Formula & Space group & System & Functional & Remark & Result \\
\hline
titanium oxide (Ti$_{3}$O) & R$\bar{3}$c, rhombohedral & - & DFT (r2SCAN) & - & formation enthalpy -1.52 eV per atom \\
scandium beryllium silicide (Sc$_{2}$BeSi$_{3}$) & P6/mmm, hexagonal & (20$\bar{2}$1) surface & r²SCAN+rVV10 & - & surface energy 1.34 J/m2 \\
CaYAl$_{6}$ intermetallic & P4/mmm, tetragonal & spin-orbit: if heavy & DFT (r2SCAN) & - & r2SCAN resistivity of a square wire of width 8 nm at 300 K, including any spin-orbit correction 29.9 uOhm cm \\
NaTa$_{3}$Ir$_{3}$CuSnGeSb$_{2}$ & R3m, rhombohedral & - & hybrid DFT (HSE06) & - & calculated band gap E$_{g}$ 1.08 eV \\
strontium iron copper arsenide (SrFeCuAs$_{2}$) & Cccm, orthorhombic & - & DFT (r2SCAN) & - & maximum local magnetic moment 2.93 Bohr magnetons; saturation magnetization 0.00 T; unsigned degree of spin polarisation at E$_{F}$ 0.00 %; energy gain of the FM state over the most stable alternative spin configuration -157 meV per magnetic atom \\
PmNi3Ge2 & P6/mmm & - & DFT (r2SCAN) & 4f moments left out & maximum local magnetic moment 0.34 Bohr magnetons; saturation magnetization 0.14 T; unsigned degree of spin polarisation at E$_{F}$ 7 %; energy gain of the FM state over the most stable alternative spin configuration 8 meV per magnetic atom \\
CuBS2 & Pna21 & wavelength: 355, thickness: 2000, diameter: 80, bias: 5, gap: HSE06, bands: semilocal & AMSET (on r²SCAN's bands) & - & electron mobility (μ$_{e}$) in the PD 150.0 cm² V⁻¹ s⁻¹; mobility μ$_{p}$ of holes in the photodiode material 274.7 cm² V⁻¹ s⁻¹ \\
TiSnO4 & Cmmm & - & r²SCAN with the gap of HSE06, with independent particles & - & imaginary part of the film's refractive index at 248 nm 0.51; refractive index n of the film at 248 nm 3.22 \\
AlMoO3 & R3m & temperature: 300 & r²SCAN+U & without scattering by spins & r2SCAN+U Boltzmann-transport lattice thermal conductivity κ$_{l}$ along the highest-κ direction at 300 K 50.08 W/(m·K); κ$_{l}$,avg (300 K, isotopically pure, BTE, r²SCAN+U) 50.82 W/(m·K); lattice thermal conductivity along the a axis at 300 K from the Boltzmann transport equation with r2SCAN+U 50.08 W/(m·K); κ$_{lat}$,b (300 K, BTE, r²SCAN+U) 50.08 W/(m·K); κ$_{ph}$ ∥ c (300 K, BTE, r2SCAN with Hubbard U) 45.04 W/(m·K) \\
calcium tantalum nitride (Ca$_{6}$Ta$_{7}$N$_{14}$) & P6$_{3}$/m, hexagonal & - & DFT (r2SCAN) & - & formation enthalpy -1.30 eV per atom \\
TaNbMo2 & Fm-3m & - & DFT (r2SCAN) & - & modulus of rigidity 79 GPa; Young's modulus 212 GPa \\
copper magnesium sulfide (Cu$_{3}$MgS$_{8}$) & R$\bar{3}$, rhombohedral & - & r²SCAN, for the best-conducting or the mean polarisation & - & ħω_p of the lowest plasmon (most conductive polarisation or polarisation average) 1.68 eV \\
Cd$_{3}$Te$_{2}$S & P3m1, trigonal & (10$\bar{1}$0) surface & r²SCAN+rVV10 & - & surface energy 0.48 J/m2 \\
MoRe intermetallic & Pm$\bar{3}$m, cubic & - & DFT (r2SCAN) & - & calculated density 15.40 g/cm³; formation energy ΔE$_{cp}$ relative to the most competing phases 91 meV per atom; cohesive energy per atom 6.51 eV per atom; DOS at E$_{F}$ 0.89 per eV per atom \\
lanthanum nickel nitride (La$_{2}$NiN$_{2}$) & I4/mmm, tetragonal & (2 1 1) surface, spin-restricted & DFT (r2SCAN) & - & surface energy 1.08 J/m2 \\
Mo$_{2}$SiSe$_{2}$S$_{4}$ & Pc, monoclinic & - & optB86b-vdW & - & calculated direct band gap 1.64 eV \\